Compound, Space group, System, Functional, Remark, ¹⁷O A_iso [MHz], ¹⁷O dipolar hyperfine coupling T (A∥ = a_iso + 2T) [MHz]
monoclinic HfO2, P21/c, "Ba on Hf's site next to Ta on Hf's site, charge 0, spin 1/2, about C1 symmetry, nucleus: O with 3 Hf at 2.05 to 2.12 Å, 2.67 Å from the atom with the most spin", r2SCAN on HSE06 geometries, this charge is never the stable one; in a test radical the isotropic part was over 25% off the all-electron value, -7.54, -4.78